At the rev-vdW-DF2 level, the band of the O-H stretch of hydrogen-bonded OH bonded to Hf and Si (one mode per cell) at the reacting site after the step O-H* + HfCl4 → O-HfCl3* + HCl on amorphous SiO2 with 4.1 OH per nm² (1.5 nm² cell) (remark: one small patch, and a learned potential made the glass; the product may have lower forms) shows a mean length of the stretching bonds of 0.993 Å.
At the rev-vdW-DF2 level, the band of the Si-N stretch of NH2 bonded to Si (mixed with the bend of NH bonded to two Si; motion of the slab's own bonds; one mode per cell) at the reacting site after the step N-H* + SiMe2(NMe2)2 → N-SiMe2(NMe2)* + HNMe2 on NH2/NH-terminated β-Si3N4(0001) (6.0 NH2 nm⁻², 6.0 NH nm⁻²) (1.5 nm² cell) (remark: the product may have lower forms) shows a mean length of the stretching bonds of 1.729 Å.
At the rev-vdW-DF2 level, the band of the Si-H stretch of SiH bonded to three Si (2 modes per cell) at the reacting site before the step BH3(g) → BH2* + H* (at two bonded surface atoms (bare Si and bare Si)) on otherwise H-covered Si(110) (1.3 nm² cell) shows a mean length of the stretching bonds of 1.509 Å.
According to rev-vdW-DF2, the band of the Mo-F stretch of F bonded to Mo (one mode per cell) at the reacting site after the step O-MoF5* + H2O → O-MoF4(OH)* + HF (earlier: MoF6 binds at O-H and loses F as HF) on hydroxylated α-Al2O3(0001) surface with 15.3 bridging OH groups per nm² (1.4 nm² cell) (remark: the product may have lower forms) has a mean length of the stretching bonds of 1.864 Å.